- NbMnCoPt (space group Pmmm, #47): DFT (PBEsol) frequency of the lowest Γ-point optical mode (negative values denote imaginary frequencies) 148.5 cm-1
- Pt4Cu3 (space group I4/mmm, #139), keeping the Au4Cu3 lattice: PET-MAD-S 1.6 (machine-learned potential) (remark: doubtful: it relaxed to a cell whose proportions differ from the given one's by over 8%) B0 120 GPa
- Cs2IrBr5 (space group P4/mmm, #123): HSE12s (remark: doubtful) largest on-site spin moment 0.004 μ_B
- TiAl7 (space group Fm-3m, #225): OFR2 formation energy from the elements -0.15 eV per atom
- ZnCd5S2Te4 (space group P3m1, #156): HSE06 hybrid DFT average volume per atom 30.8 A^3/atom
- WVRe2Te8 (space group Imm2): SG4 (remark: doubtful: it includes the strain energy of another functional's geometry) formation energy from the elements -0.02 eV per atom
- LuS2 (space group C2/m, #12): r2SCAN meta-GGA elastic Debye temperature θD 296.6 K
- CoCu7 (space group Fm-3m, #225): r2SCAN meta-GGA (remark: not the ground state; doubtful) Hill-averaged shear modulus GH 61.88 GPa, polycrystalline Young's modulus (Hill) 164.6 GPa, elastic tensor component C11 204.3 GPa, elastic tensor component C12 139.9 GPa, elastic tensor component C44 95.61 GPa, Voigt-Reuss-Hill Poisson ratio ν_VRH 0.330